Q: What does DFT-PBEsol give for Ga5N3P2 [R-3m]?
A: The lowest zone-center optical phonon frequency (negative if imaginary) is 57.85 cm⁻¹.

Task: estimate the DFT-PBEsol result for KCsC8N6 [Cm] (remark: doubtful: the cell and its end members may not have kept one structure).
Answer: energy of mixing ΔE_mix (reference states: KC4N3 and CsC4N3, both in space group P-1) 3.289 meV/atom